We ran HSE06 on r2SCAN geometries on an O atom (bonded to 3 In; 2.95 Å from the defect) at an O vacancy holding one H (charge -1; as H on metal; the missing O was bonded to 4 In; nearest metals In at 1.9 Å, In at 2.0 Å, In at 2.5 Å, In at 2.7 Å and Ga at 3.6 Å) in low-density amorphous InGaZnO4 (5.53 g/cm³) (remark: such values missed their lab check; a learned potential made the glass; metals trap two of the electrons, and in HSE06 such forms are almost never as stable as charge +1; includes a lasting rearrangement of the glass) and found that its ¹⁷O quadrupole coupling C_Q (eQV_zz/h) is 3.70 MHz.
We ran HSE06 on r2SCAN geometries on an O atom (bonded to 3 Ga at 1.86 to 2.18 Å) in amorphous indium gallium oxide with an atomic In:Ga ratio of 1:5 (pristine, quenched model 2) (remark: such values missed their lab check; a learned potential made the glass) and found that its ¹⁷O quadrupole coupling C_Q (eQV_zz/h) is 5.11 MHz.
We ran HSE06 on r2SCAN geometries on an O atom (bonded to 1 In and 3 Ga at 1.87 to 2.56 Å) in amorphous In-Ga-Zn-O (In:Ga:Zn = 1:4:1) (pristine, quenched model 1) (remark: such values missed their lab check; a learned potential made the glass) and found that its ¹⁷O quadrupole coupling C_Q (eQV_zz/h) is -2.21 MHz.
We ran LAK on r2SCAN geometries on an O atom (bonded to 2 In and 2 Zn at 1.98 to 2.30 Å) in amorphous indium zinc oxide with an atomic In:Zn ratio of 1:3 (pristine, quenched model 3) (remark: such values missed their lab check; a learned potential made the glass) and found that its ¹⁷O quadrupole coupling C_Q (eQV_zz/h) is -2.70 MHz.
When an O atom (bonded to 2 In and 1 Ga; 3.23 Å from the defect) at an O vacancy (charge +2; the missing O was bonded to 2 In and 1 Zn; nearest metals Zn at 2.0 Å, In at 2.3 Å, In at 2.6 Å, Ga at 3.2 Å and Zn at 3.3 Å) in amorphous In-Ga-Zn-O (In:Ga:Zn = 3:1:2) is calculated with HSE06 on r2SCAN geometries (remark: such values missed their lab check; a learned potential made the glass), the ¹⁷O quadrupole coupling C_Q (eQV_zz/h) is 5.87 MHz.
When an O atom (bonded to 4 Ga; to 3 Ga without the defect; 3.08 Å from the defect) at an O vacancy (charge 0; the missing O was bonded to 4 Ga; nearest metals Ga at 1.4 Å, Ga at 2.0 Å, Ga at 2.1 Å, Ga at 2.2 Å and Ga at 3.4 Å) in amorphous Ga2O3 is calculated with r2SCAN meta-GGA (remark: such values missed their lab check; a learned potential made the glass), the ¹⁷O quadrupole coupling C_Q (eQV_zz/h) is 4.00 MHz and the electric field gradient asymmetry parameter is 0.23.
When an O atom (bonded to 2 Ga and 1 Zn; 2.23 Å from the defect) at interstitial H (charge +1; as a hydroxyl; nearest metals Zn at 2.5 Å, Zn at 2.5 Å, Zn at 2.5 Å, Zn at 2.9 Å and Ga at 2.9 Å) in amorphous gallium zinc oxide with an atomic Ga:Zn ratio of 1:2 is calculated with LAK on r2SCAN geometries (remark: such values missed their lab check; a learned potential made the glass), the ¹⁷O quadrupole coupling C_Q (eQV_zz/h) is 4.19 MHz.
When an O atom (bonded to 2 In and 1 Ga at 1.81 to 2.08 Å) in amorphous In-Ga-Zn-O (In:Ga:Zn = 4:2:3) (pristine, quenched model 1) is calculated with r2SCAN with semicore states (remark: such values missed their lab check; a learned potential made the glass), the ¹⁷O quadrupole coupling C_Q (eQV_zz/h) is 5.09 MHz.
We ran LAK on r2SCAN geometries on an O atom (bonded to 2 In, 1 Ga and 1 Zn; to 3 In and 1 Zn without the defect; 1.82 Å from the defect) at an O vacancy (charge +2; the missing O was bonded to 3 In and 1 Ga; nearest metals Ga at 2.1 Å, In at 2.5 Å, In at 2.5 Å, In at 2.6 Å and Zn at 2.8 Å) in amorphous In-Ga-Zn-O (In:Ga:Zn = 4:1:1) (remark: such values missed their lab check; a learned potential made the glass) and found that its ¹⁷O quadrupole coupling C_Q (eQV_zz/h) is -1.94 MHz.
We ran r2SCAN meta-GGA on an O atom (bonded to 2 In and 2 Zn; 2.74 Å from the defect) at interstitial H (charge -1; as a hydroxyl; nearest metals Zn at 2.3 Å, Zn at 2.4 Å, In at 2.7 Å, In at 2.7 Å and In at 3.1 Å) in amorphous In-Ga-Zn-O (In:Ga:Zn = 5:1:6) (remark: such values missed their lab check; a learned potential made the glass; metals trap two of the electrons, and in HSE06 such forms are almost never as stable as charge +1; includes a lasting rearrangement of the glass) and found that its ¹⁷O quadrupole coupling C_Q (eQV_zz/h) is -2.20 MHz and its electric field gradient asymmetry parameter is 0.44.
When an O atom (bonded to 2 In and 1 Ga; 2.92 Å from the defect) at interstitial H (charge +1; as a hydroxyl; nearest metals In at 2.4 Å, In at 2.5 Å, Ga at 2.6 Å, In at 2.8 Å and In at 3.0 Å) in amorphous In-Ga-Zn-O (In:Ga:Zn = 2:1:1) is calculated with LAK on r2SCAN geometries (remark: such values missed their lab check; a learned potential made the glass), the ¹⁷O quadrupole coupling C_Q (eQV_zz/h) is 3.52 MHz.
We ran r2SCAN with semicore states on an O atom (bonded to 2 In and 2 Zn at 1.91 to 2.27 Å) in amorphous In-Ga-Zn-O (In:Ga:Zn = 5:1:3) (pristine, quenched model 2) (remark: such values missed their lab check; a learned potential made the glass) and found that its ¹⁷O quadrupole coupling C_Q (eQV_zz/h) is 2.04 MHz.
We ran r2SCAN meta-GGA on an O atom (bonded to 3 In and 1 Zn at 2.07 to 2.34 Å) in amorphous In-Ga-Zn oxide (In:Ga:Zn = 10:1:1) (defect-free, quenched sample 3) (remark: such values missed their lab check; a learned potential made the glass; the sign means little, as η is near 1) and found that its ¹⁷O quadrupole coupling C_Q (eQV_zz/h) is -1.49 MHz and its electric field gradient asymmetry parameter is 0.95.
When an O atom (bonded to 2 In and 2 Zn; to 2 In and 1 Zn without the defect; 3.77 Å from the defect) at interstitial H (charge +1; as a hydroxyl; nearest metals Zn at 2.7 Å, In at 2.7 Å, In at 2.9 Å, Zn at 3.0 Å and In at 3.2 Å) in amorphous indium zinc oxide with an atomic In:Zn ratio of 2:1 is calculated with r2SCAN meta-GGA (remark: such values missed their lab check; a learned potential made the glass), the ¹⁷O quadrupole coupling C_Q (eQV_zz/h) is -1.87 MHz and the electric field gradient asymmetry parameter is 0.21.
When an O atom (bonded to 2 In and 1 Ga; 3.92 Å from the defect) at interstitial H (charge -1; as H on metal; nearest metals In at 1.9 Å, In at 1.9 Å, Zn at 3.0 Å, Ga at 3.3 Å and In at 3.4 Å) in amorphous In-Ga-Zn oxide (In:Ga:Zn = 2:2:1) is calculated with HSE06 on r2SCAN geometries (remark: such values missed their lab check; a learned potential made the glass; usually not the lowest form at this charge), the ¹⁷O quadrupole coupling C_Q (eQV_zz/h) is -3.74 MHz.
When an O atom (bonded to 2 In and 1 Ga at 1.86 to 2.07 Å) in amorphous In-Ga-Zn-O (In:Ga:Zn = 1:2:1) (pristine, quenched model 4) is calculated with r2SCAN meta-GGA (remark: such values missed their lab check; a learned potential made the glass), the ¹⁷O quadrupole coupling C_Q (eQV_zz/h) is 5.19 MHz and the electric field gradient asymmetry parameter is 0.54.
We ran r2SCAN meta-GGA on an O atom (bonded to 3 In and 1 Ga; 3.02 Å from the defect) at an O vacancy holding one H (charge -1; as H on metal; the missing O was bonded to 3 In; nearest metals In at 1.8 Å, In at 1.9 Å, In at 2.1 Å, Ga at 3.5 Å and In at 3.7 Å) in amorphous In-Ga-Zn-O (In:Ga:Zn = 3:1:1) (remark: such values missed their lab check; a learned potential made the glass; it may ionize in a larger cell; metals trap two of the electrons, and in HSE06 such forms are almost never as stable as charge +1) and found that its ¹⁷O quadrupole coupling C_Q (eQV_zz/h) is -2.88 MHz and its electric field gradient asymmetry parameter is 0.29.